Simulation summary

crystal, space group, case, method, remark, result
Cr4AlCuS8, F-43m, -, PBE, doubtful, density of electronic states g(E) within roughly 0.4 eV on either side of the Fermi level 0.086 states/eV per atom; spin polarization near the Fermi level 32.23 %
PbSiGe2, P3m1, -, PBE, -, density of electronic states g(E) within roughly 0.4 eV on either side of the Fermi level 0.170 states/eV per atom
Pt6CoNiSi8, Cm, +2% biaxial strain in the (001) plane, PBEsol, -, density of electronic states g(E) within roughly 0.4 eV on either side of the Fermi level 0.279 states/eV per atom; strain-induced change in total energy 10.41 meV atom⁻¹; direction-averaged in-plane stress σip (positive for tension) 5.832 GPa
Bi2Sn4Cu5Au, Cm, -2.25% equibiaxial strain in (001), PBEsol, -, density of electronic states g(E) within roughly 0.4 eV on either side of the Fermi level 0.371 states/eV per atom; direction-averaged in-plane stress σip (positive for tension) -3.593 GPa